HISS predicts that HgCd3S2Se2 (R3m, rhombohedral) (remark: doubtful) has a calculated smallest direct gap of 0.409 eV. DFT (LDA) gives WAu5 (Cmmm) a N(E) within ~0.2 eV of E_F of 0.835 states/eV per atom. DFT (PBEsol) predicts that ordered ZrAl0.5In0.5 (I4/mmm, tetragonal) has a calculated band gap E_g of 0.00 eV. r2SCAN50 gives Ge4SeTe3 (Cmmm) (remark: doubtful: the k-mesh, or the interpolation on it, may be too coarse) a calculated band gap E_g of 1.65 eV. r2SCAN+rVV10 predicts that MgRuO4 (P2/c, monoclinic) has a volume of 10.5 Å3/atom. DFT (PBEsol) predicts that CaRu2GeP (I4mm) has a minimum optical phonon frequency ω_min at the Γ point (imaginary modes negative) of 158.6 cm-1, a phonon resistivity ρ_ph perpendicular to c at T = 300 K of 27.78 μΩ-cm, a c-axis resistivity due to electron-phonon scattering at 300 K of 19.94 μΩ-cm, an electron-phonon coupling constant λ of 0.322 and an electron mean free path λ (300 K) of 6.634 nm. DFT (r2SCAN) predicts that monoclinic BaPbO3 (C2/m, monoclinic) (on the lattice of SrPbO3) has a mean nearest-neighbour (NN) spacing of 2.192 Å and an average nearest-neighbor distance at the 6-coordinate Ba site of 2.598 Å. DFT (r2SCAN) gives LaAl3 (R-3m, rhombohedral) a phonon resistivity ρ_ph perpendicular to c at T = 300 K of 53.39 μΩ-cm, a c-axis resistivity due to electron-phonon scattering at 300 K of 62.22 μΩ-cm, an electron-phonon coupling constant λ of 0.628 and an electron mean free path λ (300 K) of 4.096 nm. DFT (LDA) predicts that In5Ga2Sb3As4 (R3m) (-3.6% uniaxial strain along [0001], other dimensions held) has a calculated band gap E_g of 0.00 eV. DFT (PBEsol) predicts that BAl4As4Sb (I-4m2, tetragonal) has an elastic-constant Debye temperature T_D of 372.6 K. r2SCAN0 gives MgS2 (Pa-3, cubic) (-2% biaxial strain in the (001) plane) (remark: doubtful: the step to a band edge, which was taken from another method's bands, may not hold here) a calculated band gap E_g of 4.60 eV. HSE06+D3(BJ) gives ordered GaI0.5Br0.5 (C2/m, monoclinic) a ΔE_f of -0.67 eV per atom.